Calculated properties

Within LC-ωPBE-D3(BJ)/SMD//B3LYP-D4, the aqueous cleavage of the Si-O bond of Si(OSiH3)3-OSiH3 (a cluster model of SiO2) by water (helped by H3PO4) (3 further explicit waters, etchant at 1 mol/L, direct path with no adduct) (remark: this method missed its lab check) is found to have a Gibbs energy of the reactant complex relative to the separated reactants (25 °C) of 27.4 kJ/mol, a Gibbs energy of the transition state relative to the separated reactants (Si-O forms, Si-O breaks and 4 H transfers, 25 °C) of 87.7 kJ/mol and a Gibbs energy of the product complex relative to the separated reactants (25 °C) of 30.2 kJ/mol.

Within ωB97M-V/C-PCM//B3LYP-D4, In-P bond breaking by H2O in the water-solvated In(OH)2(H2O)-PH2 cluster model of InP (+4 explicit H2O, pure H2O, hydrolysis) (remark: this method missed its lab check; includes the metal's uptake of water; the metal may hold too few waters) is found to have a Gibbs energy of the reactant complex relative to the separated reactants (25 °C) of -8.1 kJ/mol, a Gibbs energy of the first transition state relative to the separated reactants (3 H transfers, 25 °C) of 85.4 kJ/mol, a Gibbs energy of the intermediate relative to the separated reactants (with the bond whole and no new group other than water on the metal, 25 °C) of 21.9 kJ/mol and a Gibbs energy of the product complex relative to the separated reactants (25 °C) of 11.2 kJ/mol.

the reaction of H3O⁺(aq) with the low-k SiOCH model cluster Si(CH3)2(OH)-OSiH3 that hydrolyzes the Si–O bond (associative pathway, 3 additional explicit waters, etchant concentration 1 mol/L) was studied in ωB97M-V/SMD//B3LYP-D4 (remark: this method missed its lab check; probably too high, as the hydronium must stay beside the bond), where its Gibbs energy of the reactant complex relative to the separated reactants (25 °C) equals 31.6 kJ/mol, its Gibbs energy of the first transition state relative to the separated reactants (Si-O forms and H transfer, 25 °C) equals 100.3 kJ/mol, its Gibbs energy of the intermediate relative to the separated reactants (adduct, 25 °C) equals 91.3 kJ/mol, its Gibbs energy of the second transition state relative to the separated reactants (Si-O breaks and H transfer, 25 °C) equals 98.7 kJ/mol and its Gibbs energy of the product complex relative to the separated reactants (25 °C) equals 49.4 kJ/mol.

the aqueous cleavage of the Si-O bond of Si(CH2Cl)(OH)2-OSiH3 (a cluster model of a low-k film or a silane's monolayer) by F⁻ (associative pathway, 3 additional explicit waters, etchant concentration 1 mol/L) was studied in DLPNO-CCSD(T)/CBS//B3LYP-D4 plus ωB97M-V/SMD solvation (remark: this method missed its lab check), where its Gibbs energy of the reactant complex relative to the separated reactants (25 °C) equals 18.8 kJ/mol, its Gibbs energy of the first transition state relative to the separated reactants (Si-F forms, 25 °C) equals 43.8 kJ/mol, its Gibbs energy of the intermediate relative to the separated reactants (adduct, 25 °C) equals 31.9 kJ/mol, its Gibbs energy of the second transition state relative to the separated reactants (Si-O breaks, 25 °C) equals 64.7 kJ/mol and its Gibbs energy of the product complex relative to the separated reactants (25 °C) equals 37.3 kJ/mol.

Within ωB97M-V/SMD//B3LYP-D4, In–O bond breaking mediated by two HF in the In2O3 model compound In(OH)2(H2O)-OIn(OH)2(H2O) in water (3 additional explicit water molecules, 1 M preassociated etchant, incoming ligand binds to the metal first) (remark: this method missed its lab check; includes the metal's uptake of water; the metal may hold too few waters; forms with a further bridge, which can be much lower, were left out) is found to have a Gibbs energy of the reactant complex relative to the separated reactants (25 °C) of -78.5 kJ/mol, a Gibbs energy of the first transition state relative to the separated reactants (In-F forms and H transfer, 25 °C) of -59.3 kJ/mol, a Gibbs energy of the intermediate relative to the separated reactants (with the bond whole and a new group other than water on the metal, 25 °C) of -112.1 kJ/mol, a Gibbs energy of the second transition state relative to the separated reactants (In-O breaks, 25 °C) of -70.3 kJ/mol and a Gibbs energy of the product complex relative to the separated reactants (25 °C) of -87.4 kJ/mol.

Within LC-ωPBE-D3(BJ)/SMD//B3LYP-D4, the aqueous cleavage of the Si-F bond of Si(SiH3)3-F (a cluster model of silicon after a halogen's etch) by water (3 further explicit waters, in pure water, associative path) (remark: this method missed its lab check) is found to have a Gibbs energy of the reactant complex relative to the separated reactants (25 °C) of 16.4 kJ/mol, a Gibbs energy of the intermediate relative to the separated reactants (adduct, 25 °C) of 70.5 kJ/mol, a Gibbs energy of the second transition state relative to the separated reactants (Si-F breaks and 2 H transfers, 25 °C) of 75.4 kJ/mol and a Gibbs energy of the product complex relative to the separated reactants (25 °C) of 22.7 kJ/mol.

the wet-etch step in which aqueous H2PO4⁻ breaks the Si-O bond of the SiO2 cluster model SiF3-OSi(OH)3 (associative pathway, 3 additional explicit waters, etchant concentration 1 mol/L) was studied in ωB97M-V/C-PCM//B3LYP-D4 (remark: this method missed its lab check), where its Gibbs energy of the reactant complex relative to the separated reactants (25 °C) equals -9.1 kJ/mol, its Gibbs energy of the first intermediate relative to the separated reactants (adduct, 25 °C) equals -36.3 kJ/mol, its Gibbs energy of the second transition state relative to the separated reactants (Si-O forms, 25 °C) equals -14.2 kJ/mol, its Gibbs energy of the second intermediate relative to the separated reactants (adduct, 25 °C) equals -25.1 kJ/mol, its Gibbs energy of the third intermediate relative to the separated reactants (adduct, 25 °C) equals -15.9 kJ/mol and its Gibbs energy of the fourth transition state relative to the separated reactants (H transfer, 25 °C) equals 4.6 kJ/mol.

Within LC-ωPBE-D3(BJ)/SMD//B3LYP-D4, the aqueous cleavage of the Hf-N bond of Hf(NH2)3-NHHf(NH2)3 (a cluster model of a nitrogen-rich nitride of Hf) by HF with H3O⁺ (3 additional explicit water molecules, 1 M preassociated etchant, incoming ligand binds to the metal first) (remark: this method missed its lab check; includes the metal's uptake of water; the metal may hold too few waters; forms with a further bridge, which can be much lower, were left out) is found to have a Gibbs energy of the reactant complex relative to the separated reactants (25 °C) of -620.1 kJ/mol, a Gibbs energy of the first transition state relative to the separated reactants (Hf-F forms, 25 °C) of -599.4 kJ/mol, a Gibbs energy of the intermediate relative to the separated reactants (with the bond whole and a new group other than water on the metal, 25 °C) of -680.5 kJ/mol, a Gibbs energy of the second transition state relative to the separated reactants (Hf-N breaks, 25 °C) of -633.8 kJ/mol and a Gibbs energy of the product complex relative to the separated reactants (25 °C) of -666.1 kJ/mol.

the Si–N bond-breaking reaction between NH2O⁻ and a cluster mimicking silicon nitride (Si(OH)3-NH2) under aqueous conditions (associative pathway, 3 additional explicit waters, etchant concentration 1 mol/L) was studied in ωB97M-V/SMD//B3LYP-D4 (remark: this method missed its lab check), where its Gibbs energy of the reactant complex relative to the separated reactants (25 °C) equals -21.3 kJ/mol, its Gibbs energy of the first transition state relative to the separated reactants (Si-O forms, 25 °C) equals 16.2 kJ/mol, its Gibbs energy of the first intermediate relative to the separated reactants (adduct, 25 °C) equals 6.3 kJ/mol, its Gibbs energy of the second transition state relative to the separated reactants (H transfer, 25 °C) equals 23.3 kJ/mol, its Gibbs energy of the second intermediate relative to the separated reactants (adduct, 25 °C) equals 1.7 kJ/mol and its Gibbs energy of the third transition state relative to the separated reactants (H transfer, 25 °C) equals 2.9 kJ/mol.

Within ωB97M-V/C-PCM//B3LYP-D4, the aqueous cleavage of the Si-Si bond of Si(OH)3-SiH2CH3 (a cluster model of carbon-doped silicon) by OH⁻ (3 further explicit waters, etchant at 1 mol/L, associative path) (remark: this method missed its lab check) is found to have a Gibbs energy of the reactant complex relative to the separated reactants (25 °C) of -12.2 kJ/mol, a Gibbs energy of the first transition state relative to the separated reactants (Si-O forms, 25 °C) of 31.3 kJ/mol, a Gibbs energy of the intermediate relative to the separated reactants (adduct, 25 °C) of 17.1 kJ/mol, a Gibbs energy of the second transition state relative to the separated reactants (Si-Si breaks and H transfer, 25 °C) of 31.0 kJ/mol and a Gibbs energy of the product complex relative to the separated reactants (25 °C) of -124.7 kJ/mol.

Sn–O bond cleavage in Sn(OH)3-OSn(OH)2CH3 (tin-oxo photoresist cluster model) by H3PO4 in aqueous solution (pathway with the entering group first bound to the metal, at 1 M etchant with 3 more explicit waters) was studied in r2SCAN-D4/SMD//B3LYP-D4 (remark: this method missed its lab check; includes the metal's uptake of water; the metal may hold too few waters; forms with a further bridge, which can be much lower, were left out), where its Gibbs energy of the reactant complex relative to the separated reactants (25 °C) equals -46.7 kJ/mol, its Gibbs energy of the first transition state relative to the separated reactants (Sn-O forms, 25 °C) equals -42.7 kJ/mol, its Gibbs energy of the intermediate relative to the separated reactants (with the bond whole and a new group other than water on the metal, 25 °C) equals -98.7 kJ/mol and its Gibbs energy of the product complex relative to the separated reactants (25 °C) equals -47.7 kJ/mol.

Within ωB97M-V/C-PCM//B3LYP-D4, the breaking of the Ta-O bond in a cluster model of Ta2O5, TaO(OH)2-OTaO(OH)2, on reaction with NH3 in the aqueous phase (pathway with the entering group first bound to the metal, at 1 M etchant with 3 more explicit waters) (remark: this method missed its lab check; includes the metal's uptake of water; the metal may hold too few waters; forms with a further bridge, which can be much lower, were left out) is found to have a Gibbs energy of the reactant complex relative to the separated reactants (25 °C) of -113.0 kJ/mol, a Gibbs energy of the first transition state relative to the separated reactants (Ta-N forms, 25 °C) of -50.5 kJ/mol, a Gibbs energy of the intermediate relative to the separated reactants (with the bond whole and a new group other than water on the metal, 25 °C) of -124.5 kJ/mol, a Gibbs energy of the second transition state relative to the separated reactants (Ta-O breaks, 25 °C) of -38.6 kJ/mol and a Gibbs energy of the product complex relative to the separated reactants (25 °C) of -90.2 kJ/mol.

Within r2SCAN-D4/SMD//B3LYP-D4, the aqueous cleavage of the Si-O bond of Si(OSiH3)3-OSiH3 (a cluster model of SiO2) by HF (3 further explicit waters, etchant at 1 mol/L, associative path) (remark: this method missed its lab check) is found to have a Gibbs energy of the reactant complex relative to the separated reactants (25 °C) of 32.6 kJ/mol, a Gibbs energy of the first transition state relative to the separated reactants (Si-F forms and H transfer, 25 °C) of 60.2 kJ/mol, a Gibbs energy of the first intermediate relative to the separated reactants (adduct, 25 °C) of 56.9 kJ/mol, a Gibbs energy of the second intermediate relative to the separated reactants (adduct, 25 °C) of 50.8 kJ/mol and a Gibbs energy of the product complex relative to the separated reactants (25 °C) of 31.0 kJ/mol.

the Si–N bond-breaking reaction between HF2⁻ and a cluster mimicking silicon nitride (Si(NH2)2F-NHSiH3) under aqueous conditions (no further explicit waters, etchant at 1 mol/L, associative path) was studied in r2SCAN-D4/SMD//B3LYP-D4 (remark: this method missed its lab check; with so few waters the separated reactants lie too high, so the etchant seems too reactive), where its Gibbs energy of the reactant complex relative to the separated reactants (25 °C) equals 8.9 kJ/mol, its Gibbs energy of the first transition state relative to the separated reactants (Si-F forms, 25 °C) equals 28.2 kJ/mol, its Gibbs energy of the first intermediate relative to the separated reactants (adduct, 25 °C) equals 0.9 kJ/mol, its Gibbs energy of the second transition state relative to the separated reactants (H transfer, 25 °C) equals 35.9 kJ/mol, its Gibbs energy of the second intermediate relative to the separated reactants (adduct, 25 °C) equals 11.0 kJ/mol and its Gibbs energy of the third transition state relative to the separated reactants (Si-N breaks, 25 °C) equals 26.2 kJ/mol.

the wet-etch step in which aqueous HF2⁻ breaks the Ge-Sn bond of the GeSn cluster model Ge(OH)3-SnH3 (associative pathway, 3 additional explicit waters, etchant concentration 1 mol/L) was studied in ωB97M-V/C-PCM//B3LYP-D4 (remark: this method missed its lab check), where its Gibbs energy of the reactant complex relative to the separated reactants (25 °C) equals 11.7 kJ/mol, its Gibbs energy of the first transition state relative to the separated reactants (Ge-F forms, 25 °C) equals 35.9 kJ/mol, its Gibbs energy of the first intermediate relative to the separated reactants (adduct, 25 °C) equals 27.3 kJ/mol, its Gibbs energy of the second transition state relative to the separated reactants (Ge-Sn breaks, 25 °C) equals 91.5 kJ/mol, its Gibbs energy of the second intermediate relative to the separated reactants (with the bond broken and a new group on the center, 25 °C) equals 86.3 kJ/mol and its Gibbs energy of the third transition state relative to the separated reactants (Ge-F forms and H transfer, 25 °C) equals 92.3 kJ/mol.

the breaking of the Ga-O bond in a cluster model of Ga2O3, Ga(OH)F(H2O)-OGa(OH)2(H2O), on reaction with HCl in the aqueous phase (3 additional explicit water molecules, 1 M preassociated etchant, incoming ligand binds to the metal first) was studied in r2SCAN-D4/SMD//B3LYP-D4 (remark: this method missed its lab check; includes the metal's uptake of water; the metal may hold too few waters; forms with a further bridge, which can be much lower, were left out), where its Gibbs energy of the reactant complex relative to the separated reactants (25 °C) equals -46.3 kJ/mol, its Gibbs energy of the first transition state relative to the separated reactants (Ga-Cl forms, 25 °C) equals -17.4 kJ/mol, its Gibbs energy of the intermediate relative to the separated reactants (with the bond whole and a new group other than water on the metal, 25 °C) equals -53.6 kJ/mol, its Gibbs energy of the second transition state relative to the separated reactants (Ga-O breaks, 25 °C) equals -13.3 kJ/mol and its Gibbs energy of the product complex relative to the separated reactants (25 °C) equals -41.4 kJ/mol.